Simulation summary

Y2ScH3Te3 in P63/mmc by GW (G0W0 from r2SCAN) -> computed energy band gap 2.29 eV
Li3Ni4Al3O10 in P2/m by r2SCAN+U -> V/N 8.6 Å^3/atom
TlCoCl3 in Pnma by r2SCAN+U+rVV10 -> magnetization M 0.00 μ_B/atom
AlB2-type manganese diboride by PBEsol+DMFT at 600 K with a fixed double counting, paramagnetic -> charge gap of the paramagnetic DMFT solution 0.0 eV, maximum DMFT instantaneous local moment √⟨m_z²⟩ 2.53 μB, largest dynamically screened local magnetic moment along a single axis in the paramagnetic phase (DMFT) 1.9 μB [measured: band gap 0 eV (a metal, no gap)]